DFT-PBEsol run on FeNi2 [I41/amd, #141], (001) slab, 10.5 Å slab finished: net spin moment = 1.38 μ_B/atom
rev-vdW-DF2 run on CaAu5Ge2 [Immm] (remark: doubtful: it includes the strain energy of another functional's geometry) finished: enthalpy of formation = -0.24 eV atom⁻¹
DFT-PBEsol run on Hf2Zr2CN [Cmmm, #65], (100) slab, 11.3 Å slab finished: average DOS within approximately ±0.2 eV of the Fermi level = 0.746 states/eV per atom
DFT-PBEsol run on CaAu2In [P63/mmc, #194], (10-10) slab, 12.2 Å slab finished: average DOS within approximately ±0.2 eV of the Fermi level = 0.497 states/eV per atom
DFT-PBEsol run on Zr3Ir [I-42m], (101) surface, 12.5 Å film finished: average DOS within approximately ±0.2 eV of the Fermi level = 1.216 states/eV per atom
DFT-HSE06 run on YAl [Cmcm, #63], (001) slab, 8.8 Å slab finished: average DOS within approximately ±0.2 eV of the Fermi level = 0.533 states/eV per atom
MACE-MPA-0 (machine-learned potential) run on BiIn2SbTe6 [Pm, #6] (remark: doubtful: it includes the strain energy of another functional's geometry) finished: enthalpy of formation = -0.25 eV atom⁻¹
PET-OMat-S (machine-learned potential) run on stannite Cu2HgSnSe4, Cu-site Pd, 1/8 substitution finished: substitutional energy = 0.52 eV
r2SCAN+SOC run on HfTi3Al2 [P-3m1, #164], Ti-site Zr (14-fold site), with 11.1% zirconium finished: average DOS within approximately ±0.4 eV of the Fermi level = 0.903 states/eV per atom
HISS run on BaFe2H6 [P6/mmm, #191], (10-11) slab, 9.2 Å slab finished: theoretical E_g = 0.00 eV
DFT-PBEsol run on Ti3Rh2NiGaAl2 [Amm2, #38] (remark: doubtful: the average over energy may be far from the value at the Fermi level itself, and can even change the other way) finished: average DOS within approximately ±0.4 eV of the Fermi level = 0.573 states/eV per atom
DFT-PBEsol run on Pb3P2Se6 [P-3] finished: atomic volume = 27.8 Å^3/atom
vdW-DF2 run on Zr2RhAu6 [C2/m, #12], (001) slab, 6.2 Å slab (remark: doubtful: it includes the strain energy of another functional's geometry) finished: surface energy = 1.03 J/m2
DFT (LDA) run on calcium carbonate (CaCO3) [P-1, #2] (remark: doubtful: it includes the strain energy of another functional's geometry) finished: enthalpy of formation = -2.58 eV atom⁻¹; vs experiment: CaCO3 (R-3c): formation enthalpy -1207.6 kJ/mol, or -2.5032 eV/atom (298 K)
optPBE-vdW run on LuHOSe [P21/m, #11], (100) slab, 5.1 Å slab finished: electron affinity (EA) = 3.15 eV
DFT-PBEsol run on CaZrP2 [R3m, #160], (11-20) slab, 3.8 Å slab finished: surface energy = 1.02 J/m2
DFT-PBEsol run on La3FeGa3Ge2 [P-62m, #189], (10-10) slab, 6.2 Å slab finished: vacuum work function = 3.39 eV
DFT-HSE06 run on Mn4RhCo3 [I4/mmm], (100) surface, 8.1 Å film finished: net spin moment = 2.69 μ_B/atom
DFT-r2SCAN run on VNiGa [I4mm, #107], (110) slab, 7.5 Å slab finished: surface energy = 1.94 J/m2
DFT-r2SCAN run on Y4Ag3Zn [P4/mmm, #123], (110) slab, 12.6 Å slab finished: surface energy = 1.12 J/m2
DFT-r2SCAN run on Sr4PdAu3 [Pmm2, #25] finished: average DOS within approximately ±0.4 eV of the Fermi level = 0.496 states/eV per atom
BEEF-vdW run on Ru3Co3Rh2 [Pmm2, #25] finished: net spin moment = 0.60 μ_B/atom
DFT-PBEsol run on BaSrPtGe [R3m, #160] finished: atomic volume = 34.9 Å^3/atom
DFT-r2SCAN run on LaZnIn [P63mc, #186], In-site Pb, 1/8 substitution finished: lattice parameter along the a axis = 4.784 Å, cell length c = 7.843 Å, doped-site bond distance d_avg, averaged over the 3 nearest neighbours = 2.894 Å, relative change in mean atomic volume = 0.405 %
DFT-PBEsol run on Zn2Al3 [P-3m1, #164], neutral interstitial B atom, 35-atom cell, Al-rich growth conditions finished: E_form = 0.52 eV
DFT-r2SCAN run on Ti2RuRh [Fm-3m], (110) surface, 4.3 Å film finished: vacuum work function = 4.25 eV
r2SCAN+D4 run on CuInSiSe4 [I-4, #82], Si-site Ga, 1/5 substitution finished: substitutional energy = 0.22 eV
r2SCAN+rVV10 run on Cu10Sn3 [P63/m, #176], Cu-site Ni (site 2 of 4), 1/20 substitution (remark: doubtful) finished: average DOS within approximately ±0.4 eV of the Fermi level = 0.248 states/eV per atom
DFT-PBEsol run on EuNiGe3 [I4mm, #107] finished: average DOS within approximately ±0.4 eV of the Fermi level = 1.119 states/eV per atom, spin polarization ratio near the Fermi energy = 72.48 %, maximum local spin moment = 6.705 μ_B
PET-OMat-S (machine-learned potential) run on V3W3Mo2 [Immm, #71], (010) slab, 8.7 Å slab finished: surface energy = 2.91 J/m2
RPA@r2SCAN run on SiGeS2 [Cm, #8] finished: ΔH_mix relative to SiS (Cmc21) and GeS (Cmc21) = 10.42 meV/atom
DFT-r2SCAN run on CoC4N2H4Cl2, 2D form finished: lattice parameter along the a axis = 3.537 Å, lattice constant b = 7.014 Å, distance between the outermost atomic planes = 4.120 Å